crystal; space group; system; theory; result
MoZnSr₂O₆; #225; at a pressure of 5 GPa; PET-MAD-S 1.6 (machine-learned potential); lowest optical phonon at the zone centre (negative if imaginary) -141.2 cm⁻¹
Ti4AlSi3; I4/mmm; -; PET-MAD-S 1.6 (machine-learned potential); bulk modulus 127 GPa